Computed values

With HSE06 (relaxed in HSE06), we obtain for fluorine interstitial in a-InGaZnO4 (mean over sites, Fermi level at the conduction band minimum, against ½F2) (remark: a learned potential made the glass; not checked against measurements) an energy of formation for charge state -1 of -3.16 eV.
Calculations on the isolated neutral Si–Sc diatomic system (lowest electronic state found, head-on collision, by centre-of-mass energy) with scalar-relativistic PBE0 (remark: not checked against measurements) yield a distance of closest approach r0 at E = 1000 eV of 0.4348 Å and a distance of closest approach r0 at E = 3000 eV of 0.2785 Å.
With DFT-r2SCAN, we obtain for the N dopant at the O site of amorphous Ga-Zn-O with cation ratio Ga:Zn = 5:1 (at an O site originally bonded to Ga at 1.90 Å, Ga at 1.92 Å, Zn at 2.01 Å, Zn at 2.12 Å, Fermi level at the conduction band minimum, against ½N2 and ½O2) (remark: a learned potential made the glass; not checked against measurements, and a related check on crystals missed; one site in one model) an energy of formation for charge state +1 of 6.12 eV and an energy of formation for charge state -1 of 3.46 eV.
With ωB97M-V/SMD//B3LYP-D4 with 12 explicit outer waters, we obtain for the [InCl6]³⁻ anion in water (octahedral, singlet) a Σq_IAO(outer H2O) of -0.58 e.
With HSE06 on r2SCAN geometries, we obtain for an O atom (bonded to 2 In and 2 Zn at 2.04 to 2.28 Å) in amorphous indium gallium zinc oxide with an atomic ratio of In:Ga:Zn = 5:1:6 (defect-free, quenched sample 3) (remark: such values missed their lab check; a learned potential made the glass) a ¹⁷O C_Q of -2.15 MHz.
With DFT-PBEsol, we obtain for Al_Ta in the TaN(001)/a-HfO2/TaN(001) stack (in the electrode's outer plane at interface 1, at a site bonded to 5 N + 1 O, 8.0×10¹³ per cm²) (remark: one site in one model) a Bader charge of the Al atom of 2.43 e.
With HSE06 ΔSCF on r2SCAN geometries, we obtain for a Zn atom (neighbours O at 1.94, 1.95 and 1.96 Å; H at 1.78 Å; nearest metal Zn at 3.12 Å; 1.78 Å from the defect) at an O vacancy holding two H (charge 0; as two H on metals; the missing O was bonded to 4 In; nearest metals In at 2.3 Å, In at 2.6 Å, In at 2.6 Å, In at 2.8 Å and Zn at 3.0 Å) in amorphous In-Zn oxide (In:Zn = 1:2) (remark: not checked against measurements; a learned potential made the glass) a ΔEB(Zn 2p) with respect to the pristine-film Zn average of 0.10 eV.
Calculations on the Al vacancy on Al-terminated L12 Al3Zr(110) (ideal cut, lowest-energy termination) with r2SCAN + transition-state theory with r2SCAN vibrations (remark: this method missed its lab check on pure metals' adatoms) yield a log10[Dd (cm²/s)] across [001] at T = 300 °C of -11.9, a common logarithm of the surface mass-transport product δD (cm³/s) across [001] in stoichiometric material at 100 °C of -30.5, a common logarithm of the surface mass-transport product δD (cm³/s) across [001] in stoichiometric material at 300 °C of -23.3 and a common logarithm of the surface mass-transport product δD (cm³/s) across [001] in stoichiometric material at 400 °C of -21.4.
With DFT-HSE06, we obtain for H in an interstitial position (H_i) in zircon-type hafnium orthosilicate (in its lowest form at each charge) (remark: not checked against measurements) a defect relaxation volume in charge state +1 at EF = E_VBM of 1.9 Å3, a relaxation volume at charge +1, Fermi level at the bottom of the conduction band of 5.8 Å3, a sensitivity of the defect formation energy to biaxial tensile strain in the (001) plane, charge state +1, electron chemical potential at the VBM of -38 meV/%, a strain sensitivity of the defect formation energy under [100] uniaxial tensile stress, signed minimum over orientations (q = +1, Fermi level at VBM) of -51 meV/% and a formation energy change per unit tensile strain under [100] uniaxial stress, highest value over orientations, q = +1, EF at the valence band maximum of 15 meV/%.
With DFT-PBEsol, we obtain for the step running along the [001] direction on the (110) facet of cubic Mo (molybdenum) (space group Im-3m, No. 229) (unreconstructed, one layer high, from the vicinal (320) surface with terraces 11.1 Å wide, for the Mo atom with 13 neighbours within 3.25 Å) a displacement Δz from the ideal bulk site along the outward normal of the vicinal surface of 0.03 Å, a mean signed deviation of bond lengths from their bulk values of -0.7 % and a centre of gravity of the occupied d states referenced to the Fermi energy of -2.90 eV.
Calculations on an N atom (bonded to 2 C and Hf, and to Zr of the surface; one of 2 alike) of intact adsorbed Hf(NEtMe)4 on bare, unpassivated (-111) surface of the monoclinic polymorph of ZrO2 (coverage 0.75 per nm²) with HSE06 ΔSCF on r2SCAN+rVV10 geometries (remark: its lab check passed, but had no case like this) yield a N 1s BE (vs. E_vac of the adsorbate-free surface, one-point calibration to experiment) of 402.59 eV.
With DFT-HSE06, we obtain for a defect pair of an O-for-C substitution and H in an interstitial position (O_C–H_i) in 4H-silicon carbide (space group P6_3mc, No. 186) (4H polytype, charge 0, spin 1/2, on the quasi-cubic site of C, about C1 symmetry, nucleus: H with 2 Si at 1.55 to 1.74 Å, part of the defect, 1.74 Å from the atom with the most spin) (remark: this charge is never the stable one) a ¹H Fermi contact coupling of -58.8 MHz, a ¹H dipolar hyperfine coupling T (A∥ = a_iso + 2T) of 18.2 MHz, a Voronoi spin population of the atom of 0.088 electrons, a site-projected net spin of s character (PAW sphere) of -0.014 electrons and a l = 1 component of the spin population in the atom's PAW sphere of 0.009 electrons.